DFT results

crystal & symmetry & system & theory & remark & calculated E_g (direct) [eV] & measured \\
\hline
xenotime TmPO4 & - & - & PBE+D3 & 4f levels left out & 6.11 & - \\
monoclinic BiCdO2Cl & P2_1/m, no. 11 & geometry: r2SCAN-rVV10 & hybrid DFT (HSE06) & - & 4.29 & - \\
Cs3Sb2Br9 & P-3m1 & - & DFT (LDA) & - & 1.60 & optical gap 2.3 eV (trigonal) \\
scheelite-type BaMoO4 & I41/a & on the r2SCAN structure & QSGW with the vertex & - & 7.31 & optical gap 4.5 eV (scheelite, powder, ball-milled 5 h at 500 rpm, crystallite size 24 nm, UV-Vis absorption) \\